Crystal, Case, Functional, Remark, net Bader charge of the hafnium atom in the ground state [e]
"fluorinated monoclinic HfO2(-111), with 18.3 F per nm²", "surface Hf atom (bonded to 4 F and 4 O; 2.2 Å below the adsorbate-free surface's top heavy atom) beside intact adsorbed ZnEt2, coverage 0.76 per nm²", r2SCAN on r2SCAN+rVV10 geometries, "the surface is metastable, as it has a lower form; a bond of the surface opens", 2.73